Al8SbAs7 [F-43m], interstitial K, an ordered alloy, with the pure elements as reservoirs / HSE06 (remark: a lower state may be missing; not checked against measurements) / defect formation energy at mid-gap: 2.47 eV / energetically most favorable charge state, Fermi level halfway between VBM and CBM: 1 e / defect formation energy at the valence band maximum (q = +1): 1.64 eV
gaseous Cu(nacnac)(C2H4), name: (N,N'-dimethyl-2,4-pentanediiminato)(ethylene)copper / binary-encounter-Bethe (BEB) theory on Hartree-Fock orbitals with an ωB97M-V threshold (remark: not checked against measurements) / σ_ion (total, electron impact, 8 eV): 0.461 Å² / σ_ion (total, electron impact, 10 eV): 1.14 Å² / σ_ion (total, electron impact, 12 eV): 2.05 Å² / σ_ion (total, electron impact, 15 eV): 3.99 Å² / σ_ion (total, electron impact, 20 eV): 9.08 Å² / σ_ion (total, electron impact, 30 eV): 17.4 Å²
amorphous oxide of In and Ga in the atomic ratio 2:1, In atom (bonded to 6 O; 3.88 Å from the defect) at an O vacancy (charge 0; the missing O was bonded to 1 In and 2 Ga; nearest metals In at 1.5 Å, Ga at 1.9 Å, In at 3.2 Å, Ga at 3.2 Å and Ga at 3.4 Å) / HSE06 on r²SCAN geometries (remark: such values missed their lab check, which had only other elements; a learned potential made the glass; includes a lasting rearrangement of the glass) / QCC C_Q for In-115: 347 MHz
zircon-type HfSiO₄, O-site Se / DD-RSH-CAM / (+2/+4) charge transition level above the VBM: 2.99 eV / (+2/+4) charge transition level below the CBM: 5.91 eV / (-2/0) charge transition level above the VBM: 7.09 eV / (-2/0) charge transition level below the CBM: 1.80 eV